First-principles data

formula; symmetry; system; theory; remark; result
Nb2N; P-31m; Ag migration by the interstitial mechanism; optB86b-vdW on r2SCAN geometries; not checked against measurements; "in-plane migration barrier, (001) plane 1.20 eV; migration barrier in all three dimensions 2.92 eV; solution energy at the highest saddle point, relative to bulk Ag 7.78 eV"
scandium trialuminide; Pm-3m; vacancy-assisted copper migration, on Al's site, paired with a vacancy of Al; r2SCAN; "not checked against measurements; activation energies built on it missed their lab check"; "migration barrier in all three dimensions 1.14 eV; highest transition-state energy among the impurity hops, referenced to the ground-state impurity–vacancy complex 1.07 eV"
W2N; I41/amd; W migration by the vacancy mechanism, self-diffusion; optB86b-vdW on r2SCAN geometries; "not checked against measurements; may be off by 1 eV or more, as the host rearranges round the W vacancy; the host's order may not be its lowest; two searches gave different forms of the vacancy; activation energies built on it missed their lab check"; migration barrier in all three dimensions 5.35 eV
the Si adatom on Si-terminated MnP-type NiSi(011); -; ideal cut, lowest-energy termination; RPBE; the same calculation in r2SCAN missed its lab check on pure metals' adatoms; "diffusion barrier Em along [100] 0.63 eV; Ea of diffusion ∥ [100], formation energy included, stoichiometric crystal at 300 °C 0.83 eV; energy barrier to migration at right angles to [100] 0.22 eV; E_f + Em, diffusion ⊥ [100], stoichiometric, 300 °C 0.43 eV"
Al vacancy on Al/Nb-terminated D022 Al3Nb(112); -; ideal cut; RPBE; "the same calculation in r2SCAN missed its lab check on pure metals' adatoms; its lowest form is Nb vacancy plus Nb on Al's site"; "diffusion barrier Em along [11-1] 1.56 eV; Ea of diffusion ∥ [11-1], formation energy included, stoichiometric crystal at 300 °C 2.89 eV; transition-state energy above the lowest-lying metastable state on the migration path along [11-1] 1.09 eV; energy barrier to migration at right angles to [11-1] 1.22 eV; E_f + Em, diffusion ⊥ [11-1], stoichiometric, 300 °C 2.56 eV; saddle-point energy for migration across [11-1] relative to the path's lowest metastable state 0.75 eV"
zinc-blende gallium monophosphide; F-43m; oxygen hopping between interstitial positions, path: the lowest for long-range travel, charge 0; PBEsol; not checked against measurements; "migration energy ΔEm 1.98 eV; volume of migration, defined as +∂Em/∂p -0.7 Å³; strain derivative of the migration barrier for biaxial strain in the (001) plane (tensile positive), minimum over orientations -16 meV/%; dE_m/dε for in-plane biaxial strain, (001) plane (ε > 0 in tension, max. over orientations) 44 meV/%; min. dE_m/dε over orientations (uniaxial stress ∥ [110], tensile ε > 0) -8 meV/%; max. dE_m/dε over orientations (uniaxial stress ∥ [110], tensile ε > 0) 37 meV/%"
Pd2Al3; P-3m1; complex of one Pd atom on an Al site and one Al vacancy; PBEsol; "the same calculation in r2SCAN missed its lab check on diffusion in compounds; its lowest form is 2 × Al vacancy plus Pd interstitial; a lower path may exist"; "migration barrier perpendicular to the c axis 1.12 eV; activation energy for diffusion in the basal plane (formation + migration), stoichiometric crystal at 300 °C 5.37 eV; activation energy for basal migration, measured from the lowest-lying metastable configuration on the path 0.82 eV; energy of the saddle point for in-plane (basal) diffusion above the unreconstructed defect configuration 0.91 eV; migration energy along the c axis 1.12 eV; activation energy for diffusion along c (formation + migration), stoichiometric crystal at 300 °C 5.37 eV"
wurtzite beryllium monoxide; P6_3mc; arsenic hopping between interstitial positions, path: the lowest for long-range travel, charge -1; HSE06; not checked against measurements; migration energy ΔEm 1.06 eV
ZrSi2; Cmcm; Si vacancy; r2SCAN; this method missed its lab check on diffusion in compounds; "Em (∥ a) 1.37 eV; diffusion activation energy Q along the a axis, defect formation plus migration, stoichiometric composition at 300 °C 2.47 eV; migration energy along a, referenced to the lowest-energy metastable state on the migration path 0.87 eV; migration energy Em (∥ b) 1.60 eV; E_f + Em for diffusion along [010], stoichiometric crystal at 300 °C 2.70 eV; migration energy along the c axis 0.37 eV"
monoclinic zirconium oxide; P2_1/c; zinc hopping between interstitial positions, path: the lowest for long-range travel within one plane, charge +2; HSE06; not checked against measurements; migration energy ΔEm 2.18 eV
Pt vacancy on the Pt-terminated (101) surface of I4/mmm Pt2Si; -; ideal cut, lowest-energy termination; RPBE; "the same calculation in r2SCAN missed its lab check on pure metals' adatoms; this ideal face wouldn't be stable in equilibrium"; "diffusion barrier Em along [010] 0.98 eV; energy barrier to migration at right angles to [010] 1.13 eV"
dihafnium silicide; I4/mcm; vacant silicon site (Va_Si); r2SCAN; this method missed its lab check on diffusion in compounds; "migration energy along the c axis 1.68 eV; activation energy for diffusion along c (formation + migration), stoichiometric crystal at 300 °C 4.38 eV"